First-principles data

Sr2Ni2SnSi3 (Cm)
functional: GGA-PBEsol
Si–neighbour distance averaged over the 3 closest atoms: 2.404 angstrom
Sn–neighbour distance averaged over the 3 closest atoms: 2.590 angstrom

monoclinic ordered YSn₀.₇₅Si₁.₂₅ (C2, No. 5)
functional: GGA-PBEsol
Si–neighbour distance averaged over the 3 closest atoms: 2.556 angstrom
Sn–neighbour distance averaged over the 3 closest atoms: 2.679 angstrom

orthorhombic ordered FeSi₁.₇₅Ge₀.₂₅ (Imm2, No. 44)
functional: r2SCAN meta-GGA
Si–neighbour distance averaged over the 3 closest atoms: 2.229 angstrom